compound & symmetry & theory & remark & formation energy [eV/atom] \\
\hline
TiMoTaSe6 & No. 156 & r2SCAN & doubtful: it includes the strain energy of another functional's geometry & -0.88 \\
Ru2CoCu5 & No. 156 & LDA & doubtful: it includes the strain energy of another functional's geometry & 0.20 \\